First-principles data

compound & system & method & remark & carbon-13 contact hyperfine coupling [MHz] & b(¹³C) (where A∥ = a + 2b) [MHz] & spin density integrated over the atom's Voronoi cell [electrons] \\
\hline
4H-CSi & C self-interstitial adjacent to B at the C position, 4H polytype, charge 0, spin 1/2, on the quasi-cubic site of C, about Cs symmetry, nucleus: C with 4 Si at 1.85 to 1.89 Å, 2.8 Å from the atom with the most spin, mean of 2 alike & PBEsol on HSE06 geometries & this charge is never the stable one & 16.3 & 1.56 & 0.018 \\